DFT results

## FeCo3 (space group Pm-3m), (111) surface, 4.0 Å film
vdW-DF-cx results
vacuum work function: 4.77 eV

## Al2B3GaN3P3 (10-10) (space group P31m), d_slab = 9.6 Å
DFT-PBE results
theoretical minimum vertical band gap: 1.562 eV

## rock-salt LaSe (110) (space group Fm-3m), d_slab = 8.5 Å
PET-OMAD-S (machine-learned potential) results
surface energy: 0.71 J m⁻²

## Co2PtSi6 (001) (space group Immm), d_slab = 17.3 Å
vdW-DF-cx results
vacuum work function: 4.80 eV

## ScInN2 (space group P4/mmm)
HSEsol results
theoretical E_gap: 1.60 eV

## ClCuGaP (11-20) (space group R3m), d_slab = 3.9 Å
RPBE results
remark: doubtful: it includes the strain energy of another functional's geometry
surface energy: 0.20 J m⁻²

## ordered InSe0.5S0.5 (space group R3m), freestanding sheet, layer count 2
r2SCAN+D4 results
effective mass of electrons: 0.21 mₑ

## Bi2Sb2Se3Te3 (space group Pm), freestanding sheet, 1 layer thick
PBE+D3(BJ) results
remark: doubtful
E_vac − E_VBM: 5.16 eV

## ε-CW2, substitutional P on the C site (P_C) (site 1 of 2), 1 out of 9
DFT-PBE results
energy of substitution: 2.72 eV

## AlO2Rb (space group Pna21)
DFT-PBE results
hole eff. mass (directional harmonic avg.): 1.931 mₑ
VRH shear modulus G: 33.18 GPa
VRH-averaged elastic modulus E: 84.54 GPa

## BaPSe3 (010) (space group P21/c), d_slab = 8.1 Å
DFT-HSE06 results
remark: doubtful: the step to a band edge, which was taken from another method's bands, may not hold here
electron affinity χ: 4.30 eV

## GaSe, freestanding sheet
DFT-PBEsol results
electron affinity χ: 3.75 eV

## fcc Pt, substitutional Ag dopant (Ag_Pt), 1 out of 27
DFT-r2SCAN results
unit-cell parameter a: 3.947 angstrom
⟨dNN⟩ (dopant site, 12-fold coordination): 2.790 angstrom
relative change in mean atomic volume: 0.294 %

## BiSbTe3, freestanding sheet
DFT-HSE06 results
theoretical E_gap: 1.17 eV

## Sb2Te2S, sheet
DFT (LDA) results
mixing energy relative to isostructural Sb2Te3 and Sb2S3 sheets: 25.98 meV atom⁻¹

## cuprostibite (Cu2Sb), substitutional Ga on the Sb site (Ga_Sb), 1 out of 8
DFT-PBEsol results
energy of substitution: 0.09 eV

## CNb2, (10-10)-oriented film, roughly 8 Å in thickness, outermost Nb sites occupied by V
DFT-PBEsol results
total magnetic moment per atom: 0.30 μB per atom

## InMg5 (space group P-62m), neutral missing Mg atom (v_Mg) (next to 3 In and 9 Mg), supercell of 36 atoms, under magnesium-rich conditions
DFT-PBE results
remark: doubtful: it includes the strain energy of another functional's geometry
formation energy E_f: 0.29 eV

## GeSSnTe (space group R3m)
DFT-r2SCAN results
unit-cell parameter a: 4.131 angstrom
lattice parameter c: 21.85 angstrom

## CoMnPd3Pt3 (space group P-4m2), substitutional Cu on the Pd site (Cu_Pd) (next to 4 Co, 4 Pd and 4 Pt), 8.33% Cu substitution
DFT-PBEsol results
unit-cell parameter a: 3.837 angstrom
lattice parameter c: 7.630 angstrom
⟨dNN⟩ (dopant site, 12-fold coordination): 2.668 angstrom
relative change in mean atomic volume: -0.656 %

## SrFe2As2 (space group I4/mmm)
DFT-r2SCAN results
electronic density of states near the Fermi level (within about 0.2 eV): 0.533 states/eV per atom

## Al2CoRu (110) (space group P4/mmm), d_slab = 6.2 Å
DFT-PBEsol results
vacuum work function: 4.90 eV

## NbSe2Te6W3 (space group Pm), freestanding sheet, 1 layer thick
PBE+D3(BJ) results
mean nearest-neighbor separation: 2.684 angstrom
thickness excluding van der Waals radii: 10.74 angstrom
unit-cell parameter a: 3.405 angstrom
length of lattice vector b: 6.259 angstrom

## corundum-type In2O3 (space group R-3c), (0001) surface, 4.8 Å film
HSE06@PBE results
theoretical E_gap: 2.69 eV
measured: bulk In2O3 (corundum (α), R-3c): optical gap = 3.7 eV

## HfO2 (space group Pbca), N substituting for O (4-fold site), 1 in 32
DFT-r2SCAN results
theoretical widest band gap in the vicinity of the Fermi level: 3.256 eV
theoretical E_LUMO − E_HOMO: 1.156 eV
measured: undoped HfO2 (amorphous): band gap = 5.7 eV (electron energy loss spectroscopy)

## ordered KCl0.5Br0.5 (11-20) (space group R-3m), d_slab = 4.5 Å
PBE+D3(BJ) results
E_vac − E_VBM: 5.86 eV

## BiNa (110) (space group P4/mmm), d_slab = 7.2 Å
PBE+D3 results
electronic density of states near the Fermi level (within about 0.2 eV): 0.860 states/eV per atom

## rhombohedral B4C (space group R-3m), Ga substituting for C (2-fold site), 1 in 12
mBJ results
remark: doubtful
net spin magnetic moment per cell: 0.481 Bohr magnetons
maximum site-projected spin moment: 0.082 Bohr magnetons

## BN, (110) film, about 9 Å thick
HSE06@PBE results
electron affinity χ: 3.81 eV

## O5TaV (space group P21/m), substitutional N on the O site (N_O) (next to 1 V), 5% N substitution
DFT-r2SCAN results
unit-cell parameter a: 3.915 angstrom
length of lattice vector b: 3.733 angstrom
lattice parameter c: 12.38 angstrom
mean dopant–nearest-neighbour distance: 1.662 angstrom
relative change in mean atomic volume: 0.248 %

## ordered Si0.5Ge0.5 (space group Pm), neutral H interstitial (H_i), supercell of 32 atoms, under silicon-rich conditions
SevenNet-l3i5 (machine-learned potential) results
formation energy E_f: 0.76 eV

## C15 ZrMo2 (space group Fd-3m), Ti substituting for Zr, 1 in 8
DFT-PBE results
energy of substitution: 0.47 eV